Within transition-state theory on r²SCAN+rVV10, one Cl atom interacting with a free-standing 1H-WS2 monolayer containing one V_S on its top face (remark: not checked against measurements; bonds of the sheet break open; the atom probably desorbs more easily than it passes; rough, by a factor of ten or more; no tunnelling) is found to have a log10 of the rate of crossing the barrier through the sheet in s⁻¹, from where it lands from above, 25 °C of -121.0, a log10 of the prefactor for crossing the barrier through the sheet in s⁻¹ (from where it lands from above, 25 °C) of 12.7, a log10 of the rate of crossing the barrier through the sheet in s⁻¹, from where it lands from above, 400 °C of -46.5 and a log10 of the prefactor for crossing the barrier through the sheet in s⁻¹ (from where it lands from above, 400 °C) of 12.7.